Relaxed structures from a DFT study of the reaction Cl* + H* → HCl(g) (recombinative desorption) at neighbouring atoms of two dimers in one row (Ge-Cl and Ge-H) on otherwise clean Ge(001)-2×1, with one P atom as the first atom's partner in its dimer

They can include metastable forms and reference structures, such as a clean host or a free molecule. Learned potentials proposed many of the starting structures, and made any amorphous part.

A slab (ClGe111H33P, net moment 1 μB), relaxed in r2SCAN+rVV10 with the first 64 atoms held:
146
Lattice="16.001 0 0 0 16.001 0 0 0 25" pbc="T T F"
H 2 0.829 6
H 6 0.829 6
H 10.001 0.829 6
H 14.001 0.829 6
H 2 3.171 6
H 6 3.171 6
H 10.001 3.171 6
H 14.001 3.171 6
H 2 4.829 6
H 6 4.829 6
H 10.001 4.829 6
H 14.001 4.829 6
H 2 7.171 6
H 6 7.171 6
H 10.001 7.171 6
H 14.001 7.171 6
H 2 8.83 6
H 6 8.83 6
H 10.001 8.83 6
H 14.001 8.83 6
H 2 11.172 6
H 6 11.172 6
H 10.001 11.172 6
H 14.001 11.172 6
H 2 12.83 6
H 6 12.83 6
H 10.001 12.83 6
H 14.001 12.83 6
H 2 15.172 6
H 6 15.172 6
H 10.001 15.172 6
H 14.001 15.172 6
Ge 2 2 7
Ge 6 2 7
Ge 10.001 2 7
Ge 14.001 2 7
Ge 2 6 7
Ge 6 6 7
Ge 10.001 6 7
Ge 14.001 6 7
Ge 2 10.001 7
Ge 6 10.001 7
Ge 10.001 10.001 7
Ge 14.001 10.001 7
Ge 2 14.001 7
Ge 6 14.001 7
Ge 10.001 14.001 7
Ge 14.001 14.001 7
Ge 0 2 8.414
Ge 4 2 8.414
Ge 8.001 2 8.414
Ge 12.001 2 8.414
Ge 0 6 8.414
Ge 4 6 8.414
Ge 8.001 6 8.414
Ge 12.001 6 8.414
Ge 0 10.001 8.414
Ge 4 10.001 8.414
Ge 8.001 10.001 8.414
Ge 12.001 10.001 8.414
Ge 0 14.001 8.414
Ge 4 14.001 8.414
Ge 8.001 14.001 8.414
Ge 12.001 14.001 8.414
Ge 4.022 -0.001 9.83
Ge 7.947 0.001 9.83
Ge 12.013 0.003 9.825
Ge 15.943 0.001 9.823
Ge 4.059 4 9.824
Ge 7.983 3.996 9.82
Ge 12.061 3.998 9.823
Ge 15.978 4.004 9.833
Ge 4.013 8 9.828
Ge 7.944 8.003 9.813
Ge 12.024 8 9.815
Ge 15.949 8 9.816
Ge 4.061 12 9.827
Ge 7.977 12.003 9.82
Ge 12.053 12.001 9.821
Ge 15.981 11.998 9.832
Ge 1.973 -0.001 11.145
Ge 2.028 4.001 11.146
Ge 10.026 3.991 11.135
Ge 9.98 8.007 11.122
Ge 2.03 12.002 11.149
Ge 10.02 12.022 11.133
Ge 9.979 0.003 11.16
Ge 1.969 8 11.151
Ge 13.972 0.007 11.325
Ge 6.03 3.993 11.328
Ge 14.016 4.013 11.348
Ge 5.982 8.002 11.32
Ge 13.986 7.989 11.313
Ge 6.028 12.004 11.338
Ge 14.011 11.987 11.337
Ge 5.981 15.994 11.341
Ge 2.002 1.999 12.532
Ge 1.999 5.998 12.542
Ge 10.024 6 12.473
Ge 1.999 10.002 12.54
Ge 9.977 10.017 12.475
Ge 2.002 14.003 12.539
Ge 9.96 14.004 12.533
Ge 10.006 2.008 12.551
Ge 6.001 1.999 12.802
Ge 14.003 2.002 12.797
Ge 5.989 6.004 12.777
Ge 13.978 6.021 12.812
Ge 5.996 9.988 12.792
Ge 14.003 9.971 12.791
Ge 6.018 13.999 12.814
Ge 14.015 14.001 12.776
Ge 11.854 9.881 14.037
Ge 0.091 1.87 14.129
Ge 3.909 2.128 14.132
Ge 11.923 2.17 14.15
Ge 3.914 5.87 14.14
Ge 8.121 5.987 14.053
Ge 11.838 6.011 14.096
Ge 0.078 6.133 14.134
Ge 0.085 9.86 14.141
Ge 8.127 10.023 14.064
Ge 3.912 10.127 14.138
Ge 3.917 13.867 14.132
Ge 11.915 13.936 14.086
Ge 0.088 14.13 14.132
Ge 8.118 14.086 14.14
Ge 8.086 1.844 14.152
Ge 10.977 0.043 14.939
Ge 9.068 3.932 14.945
Ge 0.983 4.003 14.916
Ge 3.009 7.998 14.924
Ge 0.98 11.995 14.917
Ge 3.014 15.996 14.919
Ge 8.978 7.999 15.208
Ge 8.725 12.023 15.331
P 11.378 7.981 15.378
Ge 11.239 11.914 15.356
Ge 0.621 0.001 15.748
Ge 3.375 3.996 15.75
Ge 11.442 4.097 15.734
Ge 3.373 12.001 15.749
Ge 8.597 15.968 15.745
Ge 0.619 7.992 15.759
H 8.2 11.964 16.774
Cl 8.314 7.978 17.294

A slab (ClGe111H33P, net moment 1 μB), relaxed in r2SCAN+rVV10 with the first 64 atoms held:
146
Lattice="16.001 0 0 0 16.001 0 0 0 25" pbc="T T F"
H 2 0.829 6
H 6 0.829 6
H 10.001 0.829 6
H 14.001 0.829 6
H 2 3.171 6
H 6 3.171 6
H 10.001 3.171 6
H 14.001 3.171 6
H 2 4.829 6
H 6 4.829 6
H 10.001 4.829 6
H 14.001 4.829 6
H 2 7.171 6
H 6 7.171 6
H 10.001 7.171 6
H 14.001 7.171 6
H 2 8.83 6
H 6 8.83 6
H 10.001 8.83 6
H 14.001 8.83 6
H 2 11.172 6
H 6 11.172 6
H 10.001 11.172 6
H 14.001 11.172 6
H 2 12.83 6
H 6 12.83 6
H 10.001 12.83 6
H 14.001 12.83 6
H 2 15.172 6
H 6 15.172 6
H 10.001 15.172 6
H 14.001 15.172 6
Ge 2 2 7
Ge 6 2 7
Ge 10.001 2 7
Ge 14.001 2 7
Ge 2 6 7
Ge 6 6 7
Ge 10.001 6 7
Ge 14.001 6 7
Ge 2 10.001 7
Ge 6 10.001 7
Ge 10.001 10.001 7
Ge 14.001 10.001 7
Ge 2 14.001 7
Ge 6 14.001 7
Ge 10.001 14.001 7
Ge 14.001 14.001 7
Ge 0 2 8.414
Ge 4 2 8.414
Ge 8.001 2 8.414
Ge 12.001 2 8.414
Ge 0 6 8.414
Ge 4 6 8.414
Ge 8.001 6 8.414
Ge 12.001 6 8.414
Ge 0 10.001 8.414
Ge 4 10.001 8.414
Ge 8.001 10.001 8.414
Ge 12.001 10.001 8.414
Ge 0 14.001 8.414
Ge 4 14.001 8.414
Ge 8.001 14.001 8.414
Ge 12.001 14.001 8.414
Ge 4.06 0.001 9.823
Ge 7.99 0.002 9.827
Ge 12.055 0 9.829
Ge 15.981 0 9.83
Ge 4.019 4.002 9.831
Ge 7.937 3.999 9.822
Ge 12.022 3.996 9.817
Ge 15.939 4.003 9.828
Ge 4.059 7.999 9.824
Ge 7.973 7.999 9.812
Ge 12.051 8 9.82
Ge 15.994 8.001 9.821
Ge 4.016 11.999 9.829
Ge 7.948 12.002 9.821
Ge 12.027 12.004 9.817
Ge 15.937 11.999 9.829
Ge 2.029 0.001 11.145
Ge 1.97 4.002 11.148
Ge 9.979 3.978 11.123
Ge 10.01 7.997 11.126
Ge 1.969 11.999 11.149
Ge 9.989 12.013 11.127
Ge 2.032 8.001 11.151
Ge 10.028 15.997 11.163
Ge 6.028 0.008 11.325
Ge 14.02 -0.001 11.339
Ge 5.979 4.008 11.344
Ge 13.967 4.006 11.336
Ge 6.026 7.99 11.327
Ge 14.029 8.007 11.31
Ge 5.984 11.994 11.33
Ge 13.968 12.001 11.343
Ge 2 2 12.536
Ge 10 2.003 12.545
Ge 2.002 6 12.541
Ge 9.956 5.977 12.471
Ge 2 10 12.544
Ge 9.979 10.011 12.471
Ge 2.001 14.002 12.535
Ge 10.028 13.99 12.533
Ge 6.003 2.002 12.798
Ge 13.999 2.007 12.797
Ge 6.021 6.007 12.818
Ge 14.013 6.026 12.785
Ge 5.995 9.988 12.788
Ge 13.999 9.98 12.794
Ge 5.986 14.004 12.777
Ge 13.987 14.002 12.81
Ge 11.864 6.142 14.035
Ge 11.847 9.908 14.04
Ge 3.912 1.874 14.131
Ge 11.91 1.91 14.139
Ge 0.087 2.131 14.131
Ge 8.087 2.159 14.146
Ge 0.09 5.876 14.141
Ge 8.15 5.874 14.112
Ge 3.919 6.136 14.14
Ge 3.915 9.868 14.142
Ge 8.127 10.02 14.056
Ge 0.083 10.126 14.139
Ge 0.085 13.871 14.127
Ge 8.089 13.975 14.086
Ge 3.911 14.134 14.133
Ge 11.89 14.072 14.137
Ge 0.985 -0.001 14.916
Ge 9.041 0.055 14.927
Ge 3.015 4.005 14.919
Ge 0.994 8.003 14.928
Ge 3.016 12.001 14.919
Ge 10.974 4.033 14.967
Ge 8.909 7.971 15.184
Ge 8.803 11.989 15.346
Ge 11.311 11.968 15.334
P 11.33 8.011 15.388
Ge 3.376 0.005 15.748
Ge 0.622 3.998 15.749
Ge 0.622 12.004 15.745
Ge 11.418 15.996 15.726
Ge 8.586 4.031 15.769
Ge 3.384 8 15.763
H 8.21 11.987 16.762
Cl 8.267 8.029 17.28

A slab (ClGe111H33P, net moment 1 μB), relaxed in r2SCAN+rVV10 with the first 64 atoms held:
146
Lattice="16.001 0 0 0 16.001 0 0 0 25" pbc="T T F"
H 2 0.829 6
H 6 0.829 6
H 10.001 0.829 6
H 14.001 0.829 6
H 2 3.171 6
H 6 3.171 6
H 10.001 3.171 6
H 14.001 3.171 6
H 2 4.829 6
H 6 4.829 6
H 10.001 4.829 6
H 14.001 4.829 6
H 2 7.171 6
H 6 7.171 6
H 10.001 7.171 6
H 14.001 7.171 6
H 2 8.83 6
H 6 8.83 6
H 10.001 8.83 6
H 14.001 8.83 6
H 2 11.172 6
H 6 11.172 6
H 10.001 11.172 6
H 14.001 11.172 6
H 2 12.83 6
H 6 12.83 6
H 10.001 12.83 6
H 14.001 12.83 6
H 2 15.172 6
H 6 15.172 6
H 10.001 15.172 6
H 14.001 15.172 6
Ge 2 2 7
Ge 6 2 7
Ge 10.001 2 7
Ge 14.001 2 7
Ge 2 6 7
Ge 6 6 7
Ge 10.001 6 7
Ge 14.001 6 7
Ge 2 10.001 7
Ge 6 10.001 7
Ge 10.001 10.001 7
Ge 14.001 10.001 7
Ge 2 14.001 7
Ge 6 14.001 7
Ge 10.001 14.001 7
Ge 14.001 14.001 7
Ge 0 2 8.414
Ge 4 2 8.414
Ge 8.001 2 8.414
Ge 12.001 2 8.414
Ge 0 6 8.414
Ge 4 6 8.414
Ge 8.001 6 8.414
Ge 12.001 6 8.414
Ge 0 10.001 8.414
Ge 4 10.001 8.414
Ge 8.001 10.001 8.414
Ge 12.001 10.001 8.414
Ge 0 14.001 8.414
Ge 4 14.001 8.414
Ge 8.001 14.001 8.414
Ge 12.001 14.001 8.414
Ge 4.021 -0.001 9.829
Ge 7.947 0.001 9.829
Ge 12.014 0.003 9.825
Ge 15.942 0.001 9.823
Ge 4.058 4 9.823
Ge 7.984 3.996 9.819
Ge 12.064 3.998 9.822
Ge 15.977 4.004 9.835
Ge 4.012 8 9.825
Ge 7.946 8.003 9.813
Ge 12.025 8 9.816
Ge 15.949 7.999 9.818
Ge 4.06 12 9.826
Ge 7.979 12.004 9.82
Ge 12.056 12.001 9.821
Ge 15.98 11.997 9.834
Ge 1.972 -0.001 11.145
Ge 2.028 4.004 11.147
Ge 10.029 3.99 11.132
Ge 9.981 8.009 11.121
Ge 2.029 11.999 11.149
Ge 10.023 12.024 11.132
Ge 9.98 0.002 11.16
Ge 1.97 8 11.152
Ge 13.972 0.007 11.326
Ge 6.029 3.991 11.324
Ge 5.981 8.003 11.316
Ge 13.986 7.99 11.316
Ge 6.028 12.006 11.334
Ge 14.011 11.984 11.342
Ge 5.981 15.993 11.339
Ge 14.015 4.016 11.352
Ge 2.002 2.001 12.531
Ge 10.006 2.007 12.55
Ge 2.003 6 12.544
Ge 10.027 6 12.467
Ge 2.003 10.001 12.543
Ge 9.982 10.02 12.474
Ge 2.002 14.001 12.538
Ge 9.961 14.003 12.535
Ge 6.001 1.998 12.798
Ge 14.002 2.003 12.799
Ge 5.986 6.002 12.768
Ge 13.977 6.024 12.821
Ge 5.993 9.99 12.784
Ge 14.001 9.968 12.8
Ge 6.019 13.999 12.813
Ge 14.014 14.001 12.777
Ge 8.118 5.982 14.035
Ge 11.848 9.882 14.048
Ge 8.086 1.841 14.149
Ge 0.092 1.871 14.128
Ge 3.911 2.127 14.129
Ge 3.918 5.869 14.14
Ge 11.83 6.016 14.104
Ge 0.084 6.134 14.137
Ge 0.09 9.859 14.143
Ge 8.124 10.031 14.05
Ge 3.916 10.128 14.138
Ge 3.919 13.867 14.13
Ge 11.915 13.933 14.088
Ge 0.088 14.129 14.132
Ge 8.118 14.085 14.139
Ge 11.921 2.17 14.15
Ge 10.977 0.041 14.938
Ge 9.061 3.932 14.94
Ge 0.989 4.003 14.915
Ge 3.028 7.998 14.933
Ge 0.983 11.996 14.919
Ge 3.016 15.995 14.915
Ge 8.948 7.999 15.188
Ge 8.725 12.022 15.329
P 11.349 7.982 15.388
Ge 11.238 11.917 15.367
Ge 0.624 0.001 15.745
Ge 3.381 3.994 15.75
Ge 11.432 4.096 15.735
Ge 3.376 12.002 15.749
Ge 8.596 15.967 15.743
Ge 0.637 7.993 15.759
H 8.187 11.961 16.767
Cl 8.202 7.977 17.249
